Formula; Space group; System; Functional; Remark; Result
TiCa4N4; P-1; Sm-for-Ca substitution (Sm_{Ca}), crystallographic site 2i, (x, y, z) = (0.27, 0.52, 0.93); r2SCAN with HSE06 band edges; -; emission width at 300 K (hole capture at charge 0) 0.46 eV
Mg2SnSiP4; I-4; Mg vacancy, site 2c at 0 0.5 0.25; r2SCAN with HSE06 band edges; further charges may be stable; emission width at 300 K (electron capture at charge -1) 0.25 eV
beta-GeSe2; P21/c; Ge vacancy, site 4e at 0.17 0.15 0.28; r2SCAN+rVV10 with HSE06 band edges; further charges may be stable; emission width at 300 K (hole capture at charge -2) 0.39 eV
hexagonal delafossite ScCuO2; -; Sc on the Cu site (Sc_{Cu}); r2SCAN with HSE06 band edges; further charges may be stable; emission width at 300 K (hole capture at charge +1) 0.45 eV
6H-ZnS; P63mc; Cu on Zn's site, site 2b at 1/3 2/3 0.83; HSE06; -; emission width at 300 K (electron capture at charge 0) 0.30 eV
scheelite VLuO4; -; H in an interstitial position (H_{i}); r2SCAN with HSE06 band edges; -; emission width at 300 K (hole capture at charge 0) 0.65 eV
AlN; Fm-3m; Si on N's site; r2SCAN with HSE06 band edges; further charges may be stable; emission width at 300 K (electron capture at charge 0) 0.64 eV
TaSrF7; P2_1/m; missing F atom (v_{F}), atomic position 2e: 0.65, 0.25, 0.05; r2SCAN with HSE06 band edges; further charges may be stable; emission width at 300 K (hole capture at charge 0) 0.83 eV